First-principles data

With r2SCAN, we obtain for MnPd2Cu [Fm-3m, no. 225] a ΔH_f of -0.35 eV per atom.
Calculations on CrSBr (chromium sulfide bromide) [F-43m, no. 216] with r²SCAN+rVV10 yield a ΔH_f of -1.04 eV per atom.